Calculated properties

amorphous mixed oxide of indium, gallium and zinc in the atomic proportions 4:2:3, O atom (bonded to 1 In and 2 Zn; 2.88 Å from the defect) at an O vacancy with one H 3.4 Å away (charge -1; as H on metal; the missing O was bonded to 1 In, 1 Ga and 2 Zn; the metals nearest to the vacant site are In at 1.4 Å, In at 2.1 Å, In at 2.1 Å, Zn at 3.0 Å and Ga at 3.4 Å) / LAK on r2SCAN geometries (remark: such values missed their lab check; a learned potential made the glass; metals trap two of the electrons, and in HSE06 such forms are almost never as stable as charge +1) / ¹⁷O quadrupole coupling C_Q (eQV_zz/h): 4.04 MHz
bare NiSi(010), in the setting Pnma, whose b is the shortest axis, surface Si atom (bonded to 4 Ni, and to Cl and Nb of the adsorbate; 0.1 Å above the adsorbate-free surface's top heavy atom; one of 2 alike) beside reacted NbCl5 (split into Cl3Nb (on Ni and Si), Cl (on Si) and Cl (on Ni and Si)), coverage 0.89 per nm² / r2SCAN ΔSCF on r2SCAN+rVV10 geometries (remark: its lab check passed, but had no case like this; the thin slab distorts; the surface is metastable, as it has a lower form; other products may be lower) / E_B(Si 2p3/2) (E_F = 0, calibrated to one experimental line): 99.98 eV / Si 2p3/2 binding energy shift relative to the substrate peak: 0.41 eV / initial-state contribution to the substrate-referenced silicon 2p3/2 binding-energy shift: 0.32 eV / Si 2p3/2 final-state shift vs. the substrate line: 0.09 eV
cleavage of CH3CH2OH* into CH2CH2OH* and H* on the (0001) face of ruthenium predosed with 1.9 chd per square nanometre, 1.59 nm² cell, chd: 1,3-cyclohexadiene / harmonic transition-state theory on optB88-vdW//rev-vdW-DF2 (remark: the same calculation in rev-vdW-DF2 missed its lab check on clean surfaces' barriers) / log10 of the rate constant of the forward reaction in s⁻¹ at 200 °C: 4.1 / log10 of the rate constant of the forward reaction in s⁻¹ at 300 °C: 5.5 / log10 of the rate constant of the forward reaction in s⁻¹ at 400 °C: 6.5 / log10 of the backward rate constant in site⁻¹ s⁻¹ at 300 °C and unit coverages: 5.6
fluorinated (-111) surface of monoclinic HfO2 with 18.3 F atoms per nm², surface Hf atom (bonded to 3 O and 4 F, and to I of the adsorbate; 2.3 Å below the adsorbate-free surface's top heavy atom) beside intact adsorbed HfI4, θ = 0.76 nm⁻² / r2SCAN on r2SCAN+rVV10 geometries (remark: the surface is metastable, as it has a lower form; at best metastable, as a reacted form is lower; a bond of the surface opens) / Hf Bader charge (ground state): 2.64 e